DFT results

tetragonal BiSO (space group No. 139) by SevenNet-0 (machine-learned potential) -> elastic stiffness constant C44 9.54 GPa, polycrystalline Poisson's ratio ν (Hill average) 0.390
tetragonal AgPd (space group No. 141) by EAM (force field) -> mean atomic volume 15.7 A^3/atom
CsHHfF6 (space group P1) by HSE06 hybrid DFT -> Debye temperature from elastic wave velocities 114.0 K
monoclinic BiRhI6 (space group No. 5), uniaxial strain ε = -2.25% along [100] by HSE06+D3(BJ) (remark: without LO-TO splitting) -> highest optical phonon frequency at Γ 216 1/cm
rhombohedral Y2ZnPd3 (space group No. 166) by rVV10 -> mean density of states in a window of roughly ±0.2 eV centred on E_F 0.529 states/eV per atom
BaSi6N8O (space group Imm2), -1.2% biaxial strain in the (001) plane by HSE06 hybrid DFT -> calculated band-gap energy 5.63 eV
PbGe5 (space group Cm) by DFT-LDA -> mean density of states in a window of roughly ±0.4 eV centred on E_F 0.130 states/eV per atom
ZrPd2Ga (space group P63/mmc) by MACE-MPA-0 (machine-learned potential) -> Hill-averaged shear modulus G_H 52.80 GPa, aggregate Young's modulus Y (VRH) 141.0 GPa, elastic stiffness constant C11 219.0 GPa, elastic stiffness constant C12 122.1 GPa, elastic stiffness constant C13 86.57 GPa, elastic stiffness constant C33 256.8 GPa
orthorhombic Mn2FeNi (space group No. 25) by DFT-LDA -> polycrystalline transverse sound velocity 4.074 km s⁻¹, Debye temperature from elastic wave velocities 630.7 K
orthorhombic Ba3La (space group No. 65) by r2SCAN meta-GGA -> mean atomic volume 55.4 A^3/atom
tetragonal PbSe2 (space group No. 140), +1.5% (001) biaxial strain by DFT (PBEsol) -> E(ε) − E(0) 3.222 meV atom⁻¹, average in-plane stress (σ_xx + σ_yy)/2 (tensile > 0) 1.302 GPa
orthorhombic MoPt (space group No. 51) by DFT (PBEsol) (remark: without LO-TO splitting) -> highest optical phonon frequency at Γ 227 1/cm
orthorhombic ordered Si0.5Ge0.5 (space group No. 45) by PET-OMat-S (machine-learned potential) -> mean atomic volume 20.0 A^3/atom
Hf3C2P (space group P-3m1) by r2SCAN meta-GGA -> mean density of states in a window of roughly ±0.2 eV centred on E_F 0.178 states/eV per atom
HfTiB4 (space group Pmmm) by SevenNet-l3i5 (machine-learned potential) -> bulk modulus B_0 254 GPa
GaAl2Bi3 (space group Pmn21) by PET-OMat-S (machine-learned potential) (remark: metallic, and in good metals electrons carry most of the heat; the lattice part leaves out scattering by electrons, so may be too high) -> frequency of the lowest Γ-point optical mode (negative values denote imaginary frequencies) 29.82 1/cm, orientation-averaged phonon thermal conductivity at 300 K 10.28 W/(m K), κ_l,avg (300 K, no isotope scattering) 10.29 W/(m K)
hexagonal KGaSi (space group No. 187) by HSE06 hybrid DFT (remark: doubtful: it includes the strain energy of another functional's geometry) -> E_form -0.12 eV per atom
rhombohedral La2RhTe (space group No. 166) by r2SCAN meta-GGA -> mean density of states in a window of roughly ±0.2 eV centred on E_F 0.661 states/eV per atom, average Fermi velocity 4.049 10⁵ m/s
monoclinic Ag5Sn (space group No. 5), -2% (100) biaxial strain by DFT-LDA (remark: doubtful) -> E(ε) − E(0) 6.303 meV atom⁻¹
tetragonal Sr4Ti3O10 (space group No. 139), -0.5% (001) biaxial strain by PET-OMAD-S (machine-learned potential) -> E(ε) − E(0) 0.617 meV atom⁻¹, average in-plane stress (σ_xx + σ_yy)/2 (tensile > 0) -1.605 GPa
trigonal Mg3Zn3S5Se (space group No. 156) by r2SCAN meta-GGA -> frequency of the lowest Γ-point optical mode (negative values denote imaginary frequencies) 35.57 1/cm, orientation-averaged phonon thermal conductivity at 300 K 12.01 W/(m K), lattice thermal conductivity perpendicular to the c axis at 300 K 14.49 W/(m K), κ_l,avg (300 K, no isotope scattering) 12.55 W/(m K)
trigonal Zr2SnS2Se4 (space group No. 156) by HSE06+D3(BJ) -> calculated minimum direct band gap 1.651 eV
orthorhombic MgRuGa (space group No. 47), +2.4% (100) biaxial strain, out-of-plane dimension fixed by optB88-vdW -> mean density of states in a window of roughly ±0.2 eV centred on E_F 0.650 states/eV per atom, average Fermi velocity 4.203 10⁵ m/s, E(ε) − E(0) 12.22 meV atom⁻¹, average in-plane stress (σ_xx + σ_yy)/2 (tensile > 0) 4.362 GPa
tetragonal ordered Zr4Zn0.5Cd0.5Ga (space group No. 89) by HSE06 hybrid DFT -> isotropic aggregate V_P 4.893 km s⁻¹, polycrystalline transverse sound velocity 2.579 km s⁻¹, Debye temperature from elastic wave velocities 311.9 K
CsRb2BiF6 (space group R3) by PBEsol+D3 -> harmonic average of the effective mass of holes over crystal directions 2.696 m0, Hill-averaged shear modulus G_H 8.36 GPa, aggregate Young's modulus Y (VRH) 22.98 GPa, elastic stiffness constant C11 56.78 GPa, elastic stiffness constant C12 36.26 GPa
rhombohedral LiSnNO (space group No. 160) by HSE06 hybrid DFT -> calculated band-gap energy 2.24 eV
trigonal YScCu2Ga2 (space group No. 164), at 9 GPa by DFT (PBEsol) -> frequency of the lowest Γ-point optical mode (negative values denote imaginary frequencies) 94.99 1/cm
tetragonal LaAg2Al2 (space group No. 139), uniaxial strain ε = +2% along [110] by MACE-MPA-0 (machine-learned potential) -> E(ε) − E(0) 1.703 meV atom⁻¹, σ (uniaxial, tension positive) 1.245 GPa
Rb2PdAsP (space group P21/m) by PET-MAD-S 1.6 (machine-learned potential) -> mean atomic volume 29.8 A^3/atom
tetragonal Sr4As2O (space group No. 107) by DFT (PBEsol) -> E_form -1.65 eV per atom
HfMoSe2Te2 (space group P-3m1) by SCAN+rVV10 -> calculated band-gap energy 0.00 eV
rhombohedral BaPdCdGa (space group No. 160), +2% [0001] uniaxial strain, lateral dimensions fixed by r2SCAN meta-GGA -> frequency of the lowest Γ-point optical mode (negative values denote imaginary frequencies) 59.12 1/cm